Simulation summary

crystal, system, method, remark, quadrupole coupling C_Q of ¹⁷O [MHz]
InGaZnO4 with an amorphous structure, "O atom (bonded to 1 Ga and 2 Zn; 2.82 Å from the defect) at an O vacancy holding one H (charge +1; as H on metal; the missing O was bonded to 3 In and 1 Zn; nearest metals Zn at 1.9 Å, In at 2.0 Å, In at 2.4 Å, In at 2.4 Å and Ga at 3.5 Å)", HSE06 on r2SCAN geometries, such values missed their lab check; a learned potential made the glass, 5.85